Computed values

[r²SCAN] zinc-blende-type GaN alloyed with Mg and Ge at cation fractions of 8.33% and 8.33%, respectively, zero external stress, random alloy modelled by one Ga40Mg4Ge4N48 SQS (remark: not checked against measurements): energy relative to the wurtzite-type (B4) structure = -0.3 meV per formula unit
[DFT-LDA] vacancy-compensated Al-doped rocksalt ZnO (Al on 4.17% and vacancies on 2.08% of all cation sites), zero external stress, random alloy modelled by one Zn45Al2O48 SQS (remark: the same calculation in r2SCAN+rVV10 missed its lab check): energy relative to the wurtzite-type (B4) structure = 178.3 meV per formula unit
[DFT-LDA] GaN, layered hexagonal, buckling suppressed by constraint, cation-site dopants Sr (4.17%) and Hf (4.17%), zero external stress, random alloy modelled by one Ga44Sr2Hf2N48 SQS (remark: not checked against measurements): energy relative to the wurtzite-type (B4) structure = 420.7 meV per formula unit
[r2SCAN+rVV10] (Ti, C)-codoped AlN in the layered hexagonal structure (buckling fixed at zero, 8.33% cation and 8.33% anion substitution, respectively), zero external stress, random alloy modelled by one Al44Ti4C4N44 SQS (remark: not checked against measurements): energy relative to the wurtzite-type (B4) structure = 165.6 meV per formula unit